With r2SCAN on HSE06 geometries, we obtain for Zr on Hf's site next to Zr on Hf's site in HfO2 (Pca21) (charge -1, spin 1/2, about C1 symmetry, nucleus: Hf with 7 O at 2.05 to 2.21 Å, 3.4 Å from the atom with the most spin) (remark: the electron may be partly the host's own) an integrated spin magnetization in the atom's Voronoi volume of 0.029 electrons.
Calculations on a chlorine-on-carbon substitution neighboring a scandium-on-silicon substitution (Cl(C)–Sc(Si)) in 4H-SiC (4H polytype, charge +1, spin 1/2, on the quasi-cubic site of C and the quasi-cubic site of Si, about Cs symmetry, nucleus: Cl with 3 Si at 2.24 to 2.53 Å and 1 Sc at 2.49 Å, part of the defect, 2.53 Å from the atom with the most spin) with r2SCAN on HSE06 geometries yield an integrated spin magnetization in the atom's Voronoi volume of 0.023 electrons.